Calculated properties

DFT-HSE06 gives Ca2GeS4 (space group P21/m) a mean bond length between the Ca site and its 6 nearest neighbours of 2.915 Å.